Compound; Case; Method; Remark; Core-level Zr 3d5/2 binding-energy shift (relative to the substrate's own line) [eV]
bare monoclinic ZrO2(-111); "surface Zr atom (bonded to 6 O, and to O of the adsorbate; 1.3 Å below the adsorbate-free surface's top heavy atom) beside intact adsorbed CF3COOH, coverage 0.75 per nm²"; PBEsol ΔSCF on r2SCAN+rVV10 geometries; "its lab check passed, but had no case like this; at best metastable, as a reacted form is lower; a bond of the surface opens; less sure for a transition metal in a compound"; 0.12